First-principles data

β-Si3N4(0001) with 6.0 NH2 and 6.0 NH per nm², band of the scissor of NH2 bonded to Hf and Si (the lower in wavenumber of 2 such; 2 modes per cell) at the reacting site after the step N-H* + Hf(OMe)4 → N-Hf(OMe)3* + MeOH, 1.5 nm² cell by r2SCAN+rVV10 (remark: such values missed their lab check in r2SCAN+rVV10; the product may have lower forms) → lowest harmonic frequency in the band 1546 cm^-1, highest harmonic normal-mode frequency within the band 1552 cm^-1
hydrogen-terminated silicon (100)-(2×1) with one hydrogen atom at each end of every dimer, band of the bend of SiH bonded to three Si (2 modes per cell) at the reacting site before the step Si-H* + Hf(NEtMe)4 → Si-NEtMe* + HfH(NEtMe)3, supercell cross-section 1.2 nm² by r2SCAN+rVV10 → lowest harmonic frequency in the band 613 cm^-1, highest harmonic normal-mode frequency within the band 621 cm^-1
OH-terminated amorphous SiO₂ (4.1 OH nm⁻²), band of the antisymmetric deformation of CH3 bonded to N (mixed with the umbrella of CH3 bonded to N; 8 modes per cell) at the reacting site after the step O-H* + SiMe2(NMe2)2 → O-SiMe(NMe2)2* + CH4, supercell cross-section 1.5 nm² by r2SCAN+rVV10 (remark: such values missed their lab check in r2SCAN+rVV10; one small patch, and a learned potential made the glass; the product may have lower forms) → lowest harmonic frequency in the band 1467 cm^-1, highest harmonic normal-mode frequency within the band 1517 cm^-1